{"compound": "post-perovskite MgGeO3", "system": "-1% equibiaxial strain in (100)", "method": "r2SCAN", "median energy of optical transitions [eV]": 11.84, "strain energy [meV per atom]": 3.117, "average in-plane stress (tensile positive) [GPa]": -5.021}
{"compound": "CaBaPCl", "space_group": "R3m, rhombohedral", "method": "PBEsol", "ΔEf [eV atom⁻¹]": -1.68}